Calculated properties

[HSE06] tetragonal ordered Rb0.5K0.5SrBi (P4mm): calculated bandgap = 1.15 eV
[HSE06] Cu2CdSiSe2Te2 (P1): calculated bandgap = 1.39 eV
[HISS] tetragonal Tl2ZnF4 (001) (I4/mmm), 20.7 Å thin film: calculated bandgap = 5.41 eV
[HSE06] LaO2 (Immm), (010) surface, 13.2 Å film: calculated bandgap = 4.68 eV
[HSE06] trigonal TiRhZn (11-20) (P-3m1), 4.3 Å thin film: calculated bandgap = 0.00 eV
[SOGGA] PdCu2Sn2 (P-6m2), (11-20) surface, 4.4 Å film: calculated bandgap = 0.00 eV
[HSE06] tetragonal PdNiCu4 (101) (P4/mmm), 10.2 Å thin film: calculated bandgap = 0.00 eV
[HSE06+D3] trigonal ordered In0.5Ga0.5S0.5Te0.5 (P-3m1): calculated bandgap = 0.58 eV